Calculated properties

Formula & Symmetry & Case & Method & Remark & Result \\
\hline
amorphous oxide of In and Ga in the atomic ratio 2:1 & - & O atom (bonded to 4 In; 3.20 Å from the defect) at interstitial H (charge -1; as a hydroxyl; nearest metals In at 2.5 Å, Ga at 2.6 Å, In at 2.6 Å, In at 2.7 Å and In at 3.3 Å) & r2SCAN & not checked against measurements; a learned potential made the glass; metals trap two of the electrons, and in HSE06 such forms are almost never as stable as charge +1; without the cell's charged background, about 0.2 eV higher per unit of positive charge; with the core hole its sign may differ & initial-state O 1s binding-energy shift (relative to its element's mean in the defect-free film) -0.12 eV; initial-state O 1s binding-energy shift (relative to the same atom without the defect) -0.21 eV \\
rutile GeO2 & P42/mnm & Al on Ge's site next to Al on Ge's site, in its lowest form at each charge & DD-r2SCAN & not checked against measurements & relaxation volume (charge 0) 1.5 Å³ \\
clean Si(001)-2×1 & - & band of the scissor of SbH2 bonded to Si (one mode per cell) at the reacting site after the step SbH3(g) → SbH2* + H* (at the two atoms of one dimer (bare Si and bare Si)), 2.4 nm² cell & PBEsol & not checked against measurements; the product may have lower forms & infrared intensity (per cell, field normal to the surface) 0.1 km/mol \\
anatase TiO₂:In,H (1 In replacing Ti, 1 interstitial H, 16-formula-unit cell) & - & relaxed to zero stress, lowest-energy configuration sampled & LDA & the same calculation in r2SCAN+rVV10 missed its lab check; the rutile cell can't hold a distortion that may lower it; these methods wrongly put other TiO2 phases below rutile & energy relative to the rutile phase -7.7 meV per formula unit \\
amorphous oxide of In and Zn in the atomic ratio 1:1 & - & O atom (bonded to 2 In and 2 Zn; 3.13 Å from the defect) at an O vacancy (charge 0; the missing O was bonded to 4 In; nearest metals In at 1.4 Å, In at 2.0 Å, In at 2.4 Å, In at 2.5 Å and Zn at 3.3 Å) & r2SCAN & not checked against measurements; a learned potential made the glass; with the core hole its sign may differ & initial-state O 1s binding-energy shift (relative to its element's mean in the defect-free film) -0.12 eV; initial-state O 1s binding-energy shift (relative to the same atom without the defect) -0.12 eV \\
the gas-phase ligand exchange MoO2(acac)2 + SiH3N(CH3)2 → MoO2(N(CH3)2)(acac) + SiH3OC(CH3)(CHC(CH3)(O)) & - & acac: acetylacetonate & transition-state theory with Eckart tunneling on r2SCAN-D4//ωB97X-D3(BJ) & not checked against measurements & log10 of the rate constant in cm³ molecule⁻¹ s⁻¹ (100 °C, high-pressure limit) -27.9; log10 of the rate constant in cm³ molecule⁻¹ s⁻¹ (200 °C, high-pressure limit) -25.7; log10 of the rate constant in cm³ molecule⁻¹ s⁻¹ (300 °C, high-pressure limit) -24.2; log10 of the rate constant in cm³ molecule⁻¹ s⁻¹ (400 °C, high-pressure limit) -23.2 \\
FE Hf₀.₅Zr₀.₅O₂(001) (Pca2_1) between (001)-oriented niobium plates with no voltage across them & - & 8 cation planes thick, ordered alloy, bcc Nb strained to fit the film, abrupt single-domain model, polarization counted from cubic fluorite, at the interface that the polarization points toward & r2SCAN+rVV10 & not checked against measurements & areal density of contacts from the film's O to the electrode's Nb 15.1 per nm²; shortest length of contacts from the film's O to the electrode's Nb 2.08 Å; mean length of contacts from the film's O to the electrode's Nb 2.24 Å; areal density of contacts from the film's Hf to the electrode's Nb 13.3 per nm²; shortest length of contacts from the film's Hf to the electrode's Nb 2.82 Å; mean length of contacts from the film's Hf to the electrode's Nb 3.37 Å \\
the gas-phase abstraction Rh(MeCp)(chd) + O → Rh(cyclo[CH2CHCHCHCHCH])(MeCp) + OH & - & chd: 1,3-cyclohexadiene & transition-state theory with Eckart tunneling on PW6B95-D3(BJ)//ωB97X-D3(BJ) & not checked against measurements; in ωB97M-V at 300 °C it's limited by collisions, so only an upper bound; overstated, as the saddle lies below the reactants; the pair may be trapped as a complex & log10 of the rate constant in cm³ molecule⁻¹ s⁻¹ (100 °C, high-pressure limit) -9.2; log10 of the rate constant in cm³ molecule⁻¹ s⁻¹ (200 °C, high-pressure limit) -9.2; log10 of the rate constant in cm³ molecule⁻¹ s⁻¹ (300 °C, high-pressure limit) -9.2; log10 of the rate constant in cm³ molecule⁻¹ s⁻¹ (400 °C, high-pressure limit) -9.1 \\
WOF₄ adsorbed on the F-precovered (14.5 nm⁻²), Si-terminated (112) surface of tetragonal WSi₂ & - & slab cell with a surface area of 1.24 nm² & optB88-vdW//rev-vdW-DF2 & the same calculation in rev-vdW-DF2 missed its lab check on clean surfaces; the surface itself rearranges; the layer has a lower arrangement that the search missed; may include a further rebuilding of the surface; it binds differently on the clean surface & change in adsorption energy from the clean surface (positive if weaker) 0.03 eV \\
wurtzite gallium mononitride & #186 & boron-lithium pair (B_Ga–Li_Ga), charge -1, C1 symmetry, local vibrational mode: the 2nd highest of 9 & r2SCAN & may lie within the host's longitudinal optical band & isotope shift of the harmonic wavenumber (¹⁰B in place of ¹¹B at the defect's B) 14.7 cm-1 \\
amorphous oxide of Ga and Zn in the atomic ratio 1:1 & - & Zn atom (with a share of the trapped electrons; neighbours O at 1.92, 2.22 and 2.30 Å; nearest metal Zn at 2.39 Å; 1.66 Å from the defect) at an O vacancy holding one H (charge -1; as H on metal; the missing O was bonded to 1 Ga and 3 Zn; nearest metals Zn at 1.7 Å, Ga at 1.7 Å, Zn at 1.8 Å, Zn at 2.1 Å and Zn at 3.7 Å) & r2SCAN ΔSCF & not checked against measurements; a learned potential made the glass; it may ionize in a larger cell; metals trap two of the electrons; without the cell's charged background, about 0.2 eV higher per unit of positive charge & core-level Zn 2p binding-energy shift (relative to its element's mean in the defect-free film) -0.49 eV \\
the aqueous oxidation of the Si-Si bond of SiHF-Si on an edge of a ten-atom cage cut from silicon and capped with H, as on a (100) face (a cluster model of silicon) by peracetic acid with HF & - & 3 further explicit waters, etchant at 1 mol/L, its parts already together, an alternative to the lowest path found, one-step oxidation & ωB97M-V/SMD//B3LYP-D4 & this method missed its lab check & Gibbs energy barrier at 25 °C (largest rise from the reactants or any minimum reached first) 78.1 kJ/mol \\
Co_Ni substitution at the CSL Σ5 (310)[001] symmetric tilt boundary in CaF2-structured NiSi₂ & - & Ni substitutional site, 2.7 Å off the boundary plane, 1 solute/0.92 nm² & r2SCAN & not checked against measurements & segregation energy from a substitutional site in bulk NiSi2 (negative if bound) 0.22 eV \\
rhenium cluster containing 2 atoms on alpha-cristobalite SiO₂(101), single silanol density 4.9 per nm² & - & adsorbed without reacting with the surface & PBEsol & the same calculation in r2SCAN+rVV10 missed its lab check; rests on an intact structure that is metastable against reacting with the surface & energy of the heaped or upright form less the flat-lying form -0.59 eV \\
O-modified Al(111) (3.6 O nm⁻² added to the bare surface) & - & recoil ejection of Al from the surface, single MD trajectory, 6.779 eV outward normal recoil of Al (6 Al-Al, 2 Al-O surface bonds, depth 0.61 Å below the top atom), cell area 0.83 nm², 0 K & r2SCAN molecular dynamics & - & gain in potential energy (at 66.47 fs) 4.61 eV; gain in potential energy (at 83.8 fs) 5.27 eV; gain in potential energy (at 104.8 fs) 5.38 eV; gain in potential energy (at 128.79 fs) 5.57 eV \\
AlN(10-10), clean surface & - & band of the Al-O stretch of O bonded to Al and Mo (mixed with the Mo-O stretch of O bonded to Al and Mo; one mode per cell) at the reacting site after the step MoO2Cl2 → MoO2Cl* + Cl*, 0.9 nm² per periodic cell & PBEsol & not checked against measurements; the product may have lower forms & infrared intensity (per cell, field normal to the surface) 12 km/mol \\
β-Si₃N₄(0001) slab terminated by 6.0 NH₂ and 6.0 NH per square nanometer of surface & - & Cl atom (in Cl4Ta; bonded to Ta; one of 4 alike) of the adsorbed product of the step N-H* + TaCl5 → N-TaCl4* + HCl, surface coverage 0.67 nm⁻² & HSE06 ΔSCF on r2SCAN+rVV10 geometries & not checked against measurements; the product may have lower forms & core-level Cl 2p3/2 binding-energy shift (relative to Cl bonded to Ta in gaseous TaCl5, a mean over 5 such atoms) -3.60 eV \\
B on Si's site with added H near the interface of pseudomorphic Si0.75Ge0.25 on Si(001) & - & within Si₀.₇₅Ge₀.₂₅, 0.7 Å from interface no. 1 & HSE06 & one site in one model; not checked against measurements & passivation reaction energy (negative if exothermic) exchanging atoms with H2 molecules (Fermi level at mid-gap of Si0.75Ge0.25) 0.68 eV \\
thermal ALD of Cu on Cu(111) from Cu(hfac)2, then HI, then H2 & - & doses: 10 Pa for 2 s then 100 Pa for 10 s then 100 Pa for 10 s, with 5 s purges, hfac: hexafluoroacetylacetonate & a mean-field microkinetic model on r2SCAN+rVV10//rev-vdW-DF2 (worse than guessing on published processes) & this model missed its lab check; the precursor already loosens a ligand as it lands; the model has no sink for the precursor's carbon, so any that stays limits growth; self-limited growth, with solid C favoured & net Cu growth per cycle (300 °C) 0.90 atoms/nm² \\
single N atom bound to the Ir(111) slab already carrying 1.9 C2H5C5H4 fragments per nm² & - & slab cell with a surface area of 1.61 nm² & r2SCAN+rVV10//rev-vdW-DF2 & the same calculation in rev-vdW-DF2 missed its lab check on clean surfaces; the clean surface's cell may differ in width & change in adsorption energy from the clean surface (positive if weaker) 0.13 eV \\
otherwise hydrogen-terminated Si(110) surface & - & reaction Ga(CH3)2* + H* → GaCH3* + CH4(g) (elimination from an adsorbed fragment; the group's CH3 leaves with the other site's H) at two bonded surface atoms (Ge-Ga(CH3)2 and Ge-H), A_cell = 1.25 nm² & r2SCAN+rVV10 & - & C-H distance at the transition state (a bond that the reaction forms) 1.44 Å; Ga-C distance at the transition state (a bond that the reaction breaks) 2.19 Å; Ge-H distance at the transition state (a bond that the reaction breaks) 1.86 Å; lower bound on the transition state's imaginary frequency 1158 cm-1 \\
a-In–Ga–Zn–O with cation ratio In:Ga:Zn = 2:1:2 & - & In atom (bonded to 5 O at 2.03 to 2.24 Å), melt-quench model no. 7, without defects & r2SCAN with semicore states & such values missed their lab check, which had only other elements; a learned potential made the glass & quadrupole coupling C_Q of ¹¹⁵In -329 MHz \\
monoclinic hafnium(IV) oxide & #14 & scandium-vacancy pair (Sc_Hf–Va_O), charge +2, spin 1/2, on the O site with 3 Hf at a mean 2.08 Å, about C1 symmetry, nucleus: Sc with 6 O at 2.04 to 2.17 Å, part of the defect, 2.17 Å from the atom with the most spin & HSE06 & not checked against measurements & quadrupole coupling eQVzz/h of ⁴⁵Sc -31.2 MHz; field-gradient asymmetry η 0.89 \\
bare Ru(0001) slab & - & intact adsorbed Cr(CO)6, surface coverage 0.99 nm⁻² & r2SCAN on r2SCAN+rVV10 geometries & at best metastable, as a reacted form is lower & work function with the adsorbate 5.22 eV \\